With r²SCAN+rVV10, we obtain for a short-circuited capacitor of (001)-oriented monoclinic Hf0.5Zr0.5O2 (space group P21/c) with (110)-oriented rhodium electrodes (8 cation planes thick, ordered alloy, clamped to the polar phase's lattice, twofold axis a along the polar phase's long axis, fcc Rh strained to fit the film, abrupt single-domain model, at the wider of its two interfaces) (remark: not checked against measurements) an areal density of contacts from the film's Zr to the electrode's Rh of 7.6 per nm², a shortest length of contacts from the film's Zr to the electrode's Rh of 3.06 Å and a mean length of contacts from the film's Zr to the electrode's Rh of 3.24 Å.